Calculated properties

Compound	System	Theory	P-O distance at the transition state (a bond that the reaction breaks) [Å]	Lower bound on the transition state's imaginary frequency [cm-1]	Zero-point correction to the activation barrier [eV]
clean TiN(100)	reaction 2 PC4H10O3* → PC4H10O2* + PC4H9O3* + HO* at a full inhibitor layer of butylphosphonic acid (bound by BuPO3H2 → PC4H10O3* + ½ H2; 5.6 per nm²), 1.78 nm² cell	r2SCAN+rVV10	2.01	202	-0.07